Q: What does transition-state theory on HSE06-D3(BJ)//r2SCAN+rVV10 with a ωB97M-V cluster correction give for the reaction O-Si(SiCl3)(OH)2* + H2O → O-Si(OH)3* + SiHCl3 (co-reactant's ligand exchange; following O-H* + Si2Cl6 → O-Si(SiCl3)Cl2* + HCl and then O-Si(SiCl3)Cl2* + H2O → O-Si(SiCl3)Cl(OH)* + HCl and then O-Si(SiCl3)Cl(OH)* + H2O → O-Si(SiCl3)(OH)2* + HCl; the grafted Si is bonded to one O of the surface; SiCl3 = trichlorosilyl) on α-cristobalite SiO2(101) surface with 4.9 single silanol groups/nm² (1.63 nm² cell) (remark: r2SCAN+rVV10 missed its lab check on barriers; a higher saddle may lie on the way)?
A: The log10(r/s⁻¹) per free site from the gas at 1 Torr and 100 °C is -4.1, the log10(r/s⁻¹) per free site from the gas at 1 Torr and 200 °C is -3.0, the log10(r/s⁻¹) per free site from the gas at 1 Torr and 300 °C is -2.3, the log10(r/s⁻¹) per free site from the gas at 1 Torr and 400 °C is -1.8, the lg(k/s⁻¹) for passage over the barrier from the adsorbed state at 100 °C is -3.2 and the lg(k/s⁻¹) for passage over the barrier from the adsorbed state at 200 °C is -0.1.

Q: What does r2SCAN meta-GGA give for interstitial C near the interface between nitrided SiO2 and the polar faces of 4H-SiC (2.2 Å into the amorphous SiO2 from interface 2, the C face, (000-1), of 4H-SiC against nitrided SiO2, bonded to 1 O + 1 Si at charge +2, bonded to 1 O + 2 Si at charge -2) (remark: one site in one model; one charge is only metastable; includes a wider rearrangement of the stack; its rebonding leaves an atom further out short of a bond; the defect moves or rebonds away from this site; not converged with the cell's size; the same calculation in HSE06 missed its lab check)?
A: The ε(0/-1) − E_VBM, 4H-SiC is 2.68 eV, the ε(0/-2) − E_VBM, 4H-SiC is 2.71 eV and the ε(-1/-2) − E_VBM, 4H-SiC is 2.74 eV.

Q: What does rev-vdW-DF2 give for the band of the symmetric C-H stretch of CH3 bonded to Si (3 modes per cell) at the reacting site after the step O-H* + SiMe3(NMe2) → O-SiMe3* + HNMe2 on hydroxylated monoclinic ZrO2(001), with 7.5 bridging OH per nm² (1.1 nm² cell) (remark: not checked against measurements; the product may have lower forms)?
A: The IR intensity per cell with the field normal to the surface is 1.5 km/mol.

Task: estimate the r2SCAN meta-GGA result for an In atom (bonded to 5 O; 3.96 Å from the defect) at an O vacancy holding one H (charge +1; as H on metal; the missing O was bonded to 2 In and 1 Ga; nearest metals Ga at 2.0 Å, In at 2.3 Å, In at 2.7 Å, Zn at 3.7 Å and Ga at 3.8 Å) in a-In–Ga–Zn–O with cation ratio In:Ga:Zn = 10:1:1 (remark: not checked against measurements; a learned potential made the glass; without the cell's charged background, about 0.2 eV higher per unit of positive charge; with the core hole its sign may differ).
Answer: ΔEB(In 1s, initial state) with respect to the pristine-film In average 0.11 eV and defect-induced initial-state shift in the In 1s binding energy of the same atom 0.11 eV

Task: estimate the PBE0-D3(BJ)//ωB97X-D3(BJ) result for the product complex of the gas-phase ligand exchange WOF4 + Al(C2H5)3 → WO(C2H5)F3 + Al(C2H5)2F (singlet) (remark: not checked against measurements).
Answer: enthalpy change from the free reactants at 298 K -168.5 kJ/mol

Q: What does ωB97M-V//ωB97X-D3(BJ) give for the protonolysis reaction TaH(CH3O)4(g) + H2(g) → TaH2(CH3O)3(g) + CH3OH(g) (remark: this method missed its lab check on transition metals' reaction enthalpies)?
A: The ΔH_rxn at 298 K is 140.0 kJ/mol, the reaction Gibbs energy ΔrG at 100 °C and 1 bar is 119.5 kJ/mol, the reaction Gibbs energy ΔrG at 200 °C and 1 bar is 113.8 kJ/mol, the reaction Gibbs energy ΔrG at 300 °C and 1 bar is 108.4 kJ/mol and the reaction Gibbs energy ΔrG at 400 °C and 1 bar is 103.1 kJ/mol.

Q: What does rev-vdW-DF2 give for a lone S ad-atom directly on AlN(10-10), with no layer in between (remark: the same calculation in r2SCAN+rVV10 missed its lab check on barriers; assumes that the spin changes freely along the path)?
A: The surface migration energy by the hopping mechanism, easiest direction is 1.436 eV and the Ed (hopping, second easiest direction) is 1.663 eV.

Task: estimate the r2SCAN meta-GGA result for the N-N pair (N_O–N_O) in baddeleyite-type hafnia (on the O site with 3 Hf neighbours at a mean 2.08 Å and the O site with 3 Hf neighbours at a mean 2.08 Å, net spin 1 μB at charge +1 and 0 μB at charge 0) (remark: it has rearranged away from the named sites; one charge is never the lowest (negative U); such energies were too low in their lab check).
Answer: Eem^vert (e⁻ capture, initial q = +1) 1.27 eV and vertical photoionization energy for electron emission from charge state 0 3.86 eV

Task: estimate the LAK on r2SCAN geometries result for an O atom (bonded to 4 Zn; 3.29 Å from the defect) at interstitial H (charge +1; as a hydroxyl; nearest metals Zn at 2.4 Å, Zn at 2.5 Å, Zn at 2.5 Å, Zn at 2.6 Å and Zn at 2.6 Å) in amorphous In-Zn-O with In:Zn = 1:5 (remark: such values missed their lab check; a learned potential made the glass; includes a lasting rearrangement of the glass).
Answer: electric quadrupole coupling constant C_Q of the O-17 nucleus -2.25 MHz

Q: What does r2SCAN ΔSCF on r2SCAN+rVV10 geometries give for a C atom (bonded to H and 2 C) of intact adsorbed HfCp(NMe2)3 on bare Ir(111) (coverage 0.98 per nm²) (remark: not checked against measurements; partly dissociated, with a bond stretched by over 18%)?
A: The core-level C 1s binding-energy shift (relative to C bonded to H, 2 C and Hf in gaseous HfCp(NMe2)3, after adding the adsorbate-free surface's work function) is -0.57 eV, the initial-state part of the C 1s shift (relative to C bonded to H, 2 C and Hf in gaseous HfCp(NMe2)3, after adding the adsorbate-free surface's work function) is 2.01 eV and the final-state (screening) part of the C 1s shift (relative to C bonded to H, 2 C and Hf in gaseous HfCp(NMe2)3, after adding the adsorbate-free surface's work function) is -2.58 eV.

Q: What does ωB97M-V/C-PCM//B3LYP-D4 give for the aqueous cleavage of the Si-Ge bond of SiH-Ge at a corner of a ten-atom cage cut from silicon and capped with H, as on a (111) face, with Si elsewhere (a cluster model of SiGe) by HF2⁻ (3 further explicit waters, etchant at 1 mol/L, associative path) (remark: this method missed its lab check; the change with temperature is unreliable; rough, as its top isn't a saddle; ωB97M-V's barriers for Ge and SiGe are far above those from measured etch rates)?
A: The lg(k/s⁻¹) per bond from Eyring theory at 80 °C and c(etchant) = 1 mol/L is -2.0.

Task: estimate the r2SCAN on r2SCAN+rVV10 geometries result for a surface O atom (bonded to 3 Al, and to Si of the adsorbate; level with the adsorbate-free surface's top heavy atom) beside intact adsorbed SiH2 on pristine α-Al2O3(0001) (coverage 0.73 per nm²) (remark: at best metastable, as a reacted form is lower).
Answer: ground-state Bader charge of O -1.69 e and final-state partial charge on O from Bader analysis, including the charge of the core hole -0.99 e

Q: What does r2SCAN+rVV10 give for the reaction SiH2Cl2(g) → SiH2Cl* + Cl* (dissociative adsorption; SiH2Cl goes to the N rest atom and Cl to the Ga adatom) at an adatom and the nearest rest atom (bare Ga and bare N) on clean GaN(000-1)-(2×2) surface with Ga adatoms (1.05 nm² cell) (remark: not checked against measurements)?
A: The E_ads before reaction (negative = bound) is -0.82 eV and the reaction energy relative to the separated reactants is -3.59 eV.

Q: What does rev-vdW-DF2 give for the reaction Ru(dmbd)(CO)3* → Ru(dmbd)(CO)2* + CO* on Al/Ru-terminated RuAl(110) (dmbd: 2,3-dimethylbutadiene) (remark: this method puts whole depositions too far uphill)?
A: The surface reaction energy ΔE, each adsorbate in its own cell is -1.34 eV.

Q: What does r2SCAN meta-GGA give for cleavage through a sheet of Co on Ru sites in the (0001) plane of Ru (P63/mmc) (3.95 Co per nm² or 1 per 4 primitive cells of the plane, neutral cell, cut between atomic planes 2.13 Å apart) (remark: not checked against measurements)?
A: The change in rigid work of separation per Co atom relative to the pure crystal is -0.54 eV, the theoretical cohesive strength for rigid-block separation is 37.5 GPa and the relative change in maximum cleavage stress compared with the pristine crystal is -5.4 %.

Task: estimate the LAK on r2SCAN geometries result for an O atom (bonded to 4 Zn; 2.77 Å from the defect) at an O vacancy (charge 0; the missing O was bonded to 4 Zn; nearest metals Zn at 1.6 Å, Zn at 1.7 Å, Zn at 1.9 Å, Zn at 2.4 Å and Zn at 3.1 Å) in amorphous Ga-Zn-O with Ga:Zn = 1:5 (remark: such values missed their lab check; a learned potential made the glass).
Answer: electric quadrupole coupling constant C_Q of the O-17 nucleus -2.62 MHz